Compound  Space group  Case  Method  Remark  Result  observed
trigonal SnSi$_{3}$  P3m1  uniaxial strain ∥ [1$\bar{1}$00]: +1.2%  PET-MAD-S 1.6 (machine-learned potential)  -  average volume per atom 24 Å^3/atom  -
orthorhombic zirconium titanate  Pmn2$_{1}$  (001)-plane biaxial strain: +2%  LDA  -  conduction-band effective mass 0.91 m_0  -
orthorhombic AuSn$_{2}$Sb$_{2}$  Aea2  -  PBEsol  -  a-axis lattice constant 6.567 Å; unit cell dimension b 12.07 Å; cell parameter along the c axis 6.407 Å; volumetric mass density 8.869 g/cc; average nearest-neighbor distance ⟨d$_{NN}$⟩ 2.878 Å; shortest center-to-vertex distance in the Au coordination polyhedron 2.874 Å  -
monoclinic Ga$_{2}$AlBN$_{4}$  Cm  -  r2SCAN+rVV10  -  ΔH$_{f}$ -0.9 eV/atom  -
wurtzite InN  P63mc  -0.75% biaxial strain in the (10-10) plane  PBE  -  elastic strain energy 1.345 meV per atom; ⟨σ$_{∥}$⟩ (tension positive) -1.579 GPa  -
orthorhombic hafnium titanate  P2$_{1}$2$_{1}$2  [100]–[010] shear strain: +1.5%  PBEsol  -  static k value 56  unstrained HfTiO4 (phase not stated): static permittivity 34.6 (ceramic, furnace-cooled (low) form)
trigonal W$_{4}$Se$_{7}$Te  P3m1  (0001)-plane biaxial strain: -3%  GFN1-xTB (tight binding)  -  conduction-band effective mass 0.43 m_0  -
V3GeSe8  -  sheet  PBE  doubtful  density of states N(E) averaged over approximately E$_{F}$ ± 0.2 eV 0.516 states/eV per atom; spin polarization near E$_{F}$ 11.15 %  -
cubic MnFeIn$_{4}$O$_{8}$  F$\bar{4}$3m  -  PBEsol  not the ground state; doubtful  density of states N(E) averaged over approximately E$_{F}$ ± 0.4 eV 0.233 states/eV per atom; spin polarization near E$_{F}$ -90.30 %  -
tetragonal In$_{2}$NSb  P$\bar{4}$m2  -  PBE  -  average volume per atom 25 Å^3/atom  -
orthorhombic InGa$_{2}$As$_{3}$  Imm2  under 0.5 GPa  r2SCAN  -  average volume per atom 24 Å^3/atom  -
trigonal Cd$_{4}$Hg$_{2}$STe$_{5}$  P3m1  -  LDA  -  ΔH$_{f}$ -0.3 eV/atom  -